First-principles data

formula, system, theory, remark, "binding energy of the Ir 4f7/2 photoemission line (zero at the Fermi level, calibrated using one measured line) [eV]", Ir 4f7/2 CLS relative to the substrate component [eV]
adsorbate-free Ir(111), "surface Ir atom (bonded to 9 Ir, and to W of the adsorbate; 0.1 Å above the adsorbate-free surface's top heavy atom) beside intact adsorbed W(NtBu)2(NMe2)2, areal coverage of 0.63 per square nanometer", PBEsol ΔSCF on r2SCAN+rVV10 geometries, "its lab check passed, but had no case like this", 60.38, -0.43